We ran r2SCAN on rescaled PBEsol geometries on a free-standing 0.78 nm diameter [100] nanowire of CoAl (Pm-3m) (12 atoms per repeat, as Al6Co6, 300 K, current along the wire) (remark: not checked against measurements) and found that its Sharvin conductance at a Fermi-level offset of -0.2 eV is 7.93 G₀, its Sharvin conductance at a Fermi-level offset of -0.1 eV is 7.14 G₀, its Sharvin conductance at a Fermi-level offset of +0.1 eV is 5.23 G₀ and its Sharvin conductance at a Fermi-level offset of +0.2 eV is 4.97 G₀.

When a freestanding [100]-oriented nanowire, 1.04 nm in diameter, of cubic Co1 Si2 (Fm-3m) (36-atom Co12Si24 repeat unit, axial transport at 300 K) is calculated with RPBE on rescaled r2SCAN geometries (remark: not checked against measurements), the Sharvin conductance is 4.12 G₀, the G_ballistic/A is 0.367 ×10¹⁵ S/m², the ballistic conductance per area normalized to the bulk value is 0.466, the ratio of electrical conductivity to that of the bulk for a common constant relaxation time is 0.177 and the relative contribution of the majority spin channel to the total ballistic conductance is 49 %.